Computed values

## GaIn3Au4Sr2 in P-4m2, no. 115
r2SCAN results
ΔHf: -0.60 eV/atom

## TiMnRb2S4 in Fddd, no. 70
r2SCAN+rVV10 results
largest on-site spin moment (sphere-integrated): 3.96 Bohr magnetons

## Na2CaIrCl8 in P2/m
r2SCAN+rVV10 results
conduction-band density-of-states effective mass: 12 m₀
effective density of states in the conduction band at 300 K: 1.1e+21 per cm³
energy offset of the next same-spin conduction band: 2.05 eV
mh*: 5.2 m₀
valence-band density-of-states effective mass: 4.6 m₀
effective density of states at the valence band edge at 300 K: 2.5e+20 per cm³

## CmH2I in R-3m, no. 166
r2SCAN+rVV10 results
average Bader charge of Cm: 1.76 e
avg. Bader charge (H): -0.60 e
avg. Bader charge (I): -0.55 e